crystal	system	theory	remark	result
Sr + Sb system (two neutral atoms in free space)	lowest state found, E(AB) − E(A) − E(B)	scalar-relativistic ωB97M-V	not checked against measurements	E_int at R = 0.7 Å 982.0 eV; E_int at R = 0.8 Å 593.8 eV; E_int at R = 0.9 Å 371.2 eV; E_int at R = 1 Å 242.3 eV; E_int at R = 1.1 Å 163.6 eV; E_int at R = 1.2 Å 112.8 eV
Na + Kr system (two neutral atoms in free space)	lowest state found, E(AB) − E(A) − E(B)	scalar-relativistic PBE0	not checked against measurements	E_int at R = 3 Å 0.134 eV; E_int at R = 3.25 Å 0.077 eV; E_int at R = 3.5 Å 0.044 eV
Al + Pd system (two neutral atoms in free space)	lowest state found, E(AB) − E(A) − E(B)	scalar-relativistic LDA	not checked against measurements	E_int at R = 1.1 Å 57.16 eV; E_int at R = 1.2 Å 34.12 eV; E_int at R = 1.3 Å 19.85 eV; E_int at R = 1.4 Å 10.90 eV; E_int at R = 1.5 Å 5.216 eV; E_int at R = 1.6 Å 1.572 eV
Ga + Hg system (two neutral atoms in free space)	lowest state found, E(AB) − E(A) − E(B)	scalar-relativistic PBE0	not checked against measurements	E_int at R = 0.8 Å 524.8 eV; E_int at R = 0.9 Å 326.2 eV; E_int at R = 1 Å 207.3 eV; E_int at R = 1.1 Å 131.4 eV; E_int at R = 1.2 Å 83.86 eV; E_int at R = 1.3 Å 53.80 eV
Na + Y system (two neutral atoms in free space)	lowest state found, E(AB) − E(A) − E(B)	scalar-relativistic CCSD(T)	not checked against measurements	E_int at R = 0.3 Å 3339.9 eV; E_int at R = 0.35 Å 2277.8 eV; E_int at R = 0.4 Å 1619.6 eV; E_int at R = 0.45 Å 1193.0 eV; E_int at R = 0.5 Å 898.1 eV; E_int at R = 0.6 Å 513.5 eV
He + Xe system (two neutral atoms in free space)	lowest state found, E(AB) − E(A) − E(B)	scalar-relativistic Hartree-Fock	the same calculation in r2SCAN missed its lab check on noble gases' repulsion below 80 eV	E_int at R = 2.4 Å 0.522 eV; E_int at R = 2.6 Å 0.272 eV; E_int at R = 2.8 Å 0.141 eV; E_int at R = 3 Å 0.072 eV; E_int at R = 3.25 Å 0.031 eV
an isolated pair of neutral S and Ca atoms	lowest electronic state found, relative to the separate atoms	scalar-relativistic r2SCAN	not checked against measurements	E_int at R = 0.15 Å 11145.0 eV; E_int at R = 0.2 Å 6394.2 eV; E_int at R = 0.25 Å 4072.0 eV; E_int at R = 0.3 Å 2802.9 eV; E_int at R = 0.35 Å 1929.4 eV; E_int at R = 0.4 Å 1363.7 eV
Hf + Bi system (two neutral atoms in free space)	lowest state found, E(AB) − E(A) − E(B)	scalar-relativistic MP2	not checked against measurements	E_int at R = 1.1 Å 223.1 eV
V + La system (two neutral atoms in free space)	lowest state found, E(AB) − E(A) − E(B)	scalar-relativistic r2SCAN	not checked against measurements	E_int at R = 0.3 Å 8104.4 eV; E_int at R = 0.35 Å 5472.4 eV; E_int at R = 0.4 Å 3856.2 eV; E_int at R = 0.45 Å 2775.6 eV; E_int at R = 0.5 Å 1994.2 eV; E_int at R = 0.6 Å 1071.2 eV
B + Cu system (two neutral atoms in free space)	lowest state found, E(AB) − E(A) − E(B)	scalar-relativistic CCSD(T)	not checked against measurements	E_int at R = 0.35 Å 816.6 eV; E_int at R = 0.4 Å 587.2 eV; E_int at R = 0.45 Å 430.1 eV; E_int at R = 0.5 Å 316.1 eV; E_int at R = 0.6 Å 170.3 eV; E_int at R = 0.7 Å 93.19 eV
H + Ca system (two neutral atoms in free space)	lowest state found, E(AB) − E(A) − E(B)	scalar-relativistic LDA	not checked against measurements	E_int at R = 0.25 Å 350.2 eV; E_int at R = 0.3 Å 246.7 eV; E_int at R = 0.35 Å 177.4 eV; E_int at R = 0.4 Å 129.4 eV; E_int at R = 0.45 Å 95.60 eV; E_int at R = 0.5 Å 71.53 eV
Ne + Ca system (two neutral atoms in free space)	lowest state found, E(AB) − E(A) − E(B)	scalar-relativistic ωB97M-V	not checked against measurements	E_int at R = 2.6 Å 0.241 eV; E_int at R = 2.8 Å 0.163 eV; E_int at R = 3 Å 0.105 eV; E_int at R = 3.25 Å 0.055 eV; E_int at R = 3.5 Å 0.024 eV
Cu + Pd system (two neutral atoms in free space)	lowest state found, E(AB) − E(A) − E(B)	scalar-relativistic ωB97M-V	not checked against measurements	E_int at R = 2.2 Å -1.064 eV
an isolated pair of neutral Cl and Ru atoms	lowest electronic state found, relative to the separate atoms	scalar-relativistic PBE0	not checked against measurements	E_int at R = 1.2 Å 40.18 eV; E_int at R = 1.3 Å 24.76 eV; E_int at R = 1.4 Å 14.77 eV; E_int at R = 1.5 Å 8.017 eV; E_int at R = 1.6 Å 3.478 eV; E_int at R = 1.8 Å -1.312 eV
He + Sb system (two neutral atoms in free space)	lowest state found, E(AB) − E(A) − E(B)	scalar-relativistic Hartree-Fock	not checked against measurements	E_int at R = 1.4 Å 5.895 eV; E_int at R = 1.5 Å 4.578 eV; E_int at R = 1.6 Å 3.732 eV; E_int at R = 1.8 Å 2.752 eV; E_int at R = 2 Å 1.662 eV; E_int at R = 2.2 Å 0.993 eV
Ne + Ir system (two neutral atoms in free space)	lowest state found, E(AB) − E(A) − E(B)	scalar-relativistic r2SCAN	not checked against measurements; lacks spin-orbit coupling, which matters here	E_int at R = 0.9 Å 133.2 eV; E_int at R = 1 Å 83.73 eV; E_int at R = 1.1 Å 52.43 eV; E_int at R = 1.2 Å 32.67 eV; E_int at R = 1.3 Å 20.38 eV; E_int at R = 1.4 Å 12.85 eV
He + Lu system (two neutral atoms in free space)	lowest state found, E(AB) − E(A) − E(B)	scalar-relativistic Hartree-Fock	not checked against measurements	E_int at R = 1.4 Å 5.086 eV; E_int at R = 1.5 Å 3.440 eV; E_int at R = 1.6 Å 2.354 eV; E_int at R = 1.8 Å 1.181 eV; E_int at R = 2 Å 0.676 eV; E_int at R = 2.2 Å 0.437 eV
Se + Rb system (two neutral atoms in free space)	lowest state found, E(AB) − E(A) − E(B)	scalar-relativistic r2SCAN	not checked against measurements	E_int at R = 0.3 Å 8080.4 eV; E_int at R = 0.35 Å 5458.2 eV; E_int at R = 0.4 Å 3796.0 eV; E_int at R = 0.45 Å 2710.7 eV; E_int at R = 0.5 Å 2005.5 eV; E_int at R = 0.6 Å 1115.0 eV
Li + Nb system (two neutral atoms in free space)	lowest state found, E(AB) − E(A) − E(B)	scalar-relativistic r2SCAN	not checked against measurements	E_int at R = 0.35 Å 780.8 eV; E_int at R = 0.4 Å 559.8 eV; E_int at R = 0.45 Å 407.3 eV; E_int at R = 0.5 Å 301.5 eV; E_int at R = 0.6 Å 174.1 eV; E_int at R = 0.7 Å 106.8 eV
an isolated pair of neutral N and Rb atoms	lowest electronic state found, relative to the separate atoms	scalar-relativistic LDA	not checked against measurements	E_int at R = 0.45 Å 759.0 eV; E_int at R = 0.5 Å 563.0 eV; E_int at R = 0.6 Å 328.9 eV; E_int at R = 0.7 Å 198.8 eV; E_int at R = 0.8 Å 119.0 eV; E_int at R = 0.9 Å 70.07 eV
Mg + Hf system (two neutral atoms in free space)	lowest state found, E(AB) − E(A) − E(B)	scalar-relativistic LDA	not checked against measurements; lacks spin-orbit coupling, which matters here	E_int at R = 2.6 Å -0.553 eV; E_int at R = 2.8 Å -0.722 eV
Tc + Ru system (two neutral atoms in free space)	lowest state found, E(AB) − E(A) − E(B)	scalar-relativistic PBE0	not checked against measurements	E_int at R = 0.3 Å 11120.1 eV; E_int at R = 0.35 Å 7626.5 eV; E_int at R = 0.4 Å 5310.0 eV; E_int at R = 0.45 Å 3738.8 eV; E_int at R = 0.5 Å 2720.5 eV; E_int at R = 0.6 Å 1546.3 eV
Cr + Os system (two neutral atoms in free space)	lowest state found, E(AB) − E(A) − E(B)	scalar-relativistic r2SCAN	not checked against measurements; lacks spin-orbit coupling, which matters here	E_int at R = 1 Å 128.6 eV; E_int at R = 1.1 Å 75.12 eV; E_int at R = 1.2 Å 42.69 eV; E_int at R = 1.3 Å 23.15 eV; E_int at R = 1.4 Å 11.66 eV; E_int at R = 1.5 Å 5.089 eV
B + Ni system (two neutral atoms in free space)	lowest state found, E(AB) − E(A) − E(B)	scalar-relativistic r2SCAN	not checked against measurements	E_int at R = 0.35 Å 789.1 eV; E_int at R = 0.4 Å 563.8 eV; E_int at R = 0.45 Å 411.3 eV; E_int at R = 0.5 Å 301.5 eV; E_int at R = 0.6 Å 162.0 eV; E_int at R = 0.7 Å 86.44 eV